r2SCAN meta-GGA gives mercury substituting for gallium (HgGa) in Sr2RuGa6 (#147) (site fraction 1/18) a density of states within about 0.4 eV of the Fermi energy of 0.424 states/eV per atom.
PET-OMat-S (machine-learned potential) gives cadmium substituting for antimony (CdSb) in Hf2Ti2BiSb (#107) (site fraction 1/5) a ΔE_sub of 1.70 eV.
PET-OMAD-S (machine-learned potential) predicts that Na2CdCl4 (#65) has a ΔHf of -1.54 eV per atom.
vdW-DF3-opt2 predicts that a (001) slab of Zr6Ru5Pd (#71) (thickness t = 13.8 Å) has a WF of 4.30 eV.